compound & method & remark & clamped-ion relative permittivity & static dielectric constant (electronic + ionic) \\
\hline
amorphous Zr54La46 oxide & r2SCAN+rVV10 & a learned potential made the glass & 4.42 & 25.0 \\
amorphous Al46Pb23Ge16Zr15 oxide & r2SCAN+rVV10 & a learned potential made the glass & 3.59 & 13.8 \\
87SiO2-13CaO glass (mol%) & r2SCAN+rVV10 & a learned potential made the glass & 2.25 & 4.83 \\
Si90C10 glass (mass density 2.368 g cm⁻³) & r2SCAN+rVV10 & a learned potential made the glass & 17.1 & 18.3 \\
55HfO2-45ZrO2 glass (mol%) & r2SCAN+rVV10 & a learned potential made the glass & 4.53 & 21.2 \\
Hf0.85Si0.15O1.405N0.396 glass & r2SCAN+rVV10 & a learned potential made the glass & 4.64 & 19.3 \\
81.7TiO2-11.2Nb2O5-7.1Bi2O3 glass (mol%) & r2SCAN+rVV10 & a learned potential made the glass & 5.46 & 31.7 \\
56.5Al2O3-15.7P2O5-13B2O3-14.8SiO2 glass (mol%) & r2SCAN+rVV10 & a learned potential made the glass & 2.54 & 6.75 \\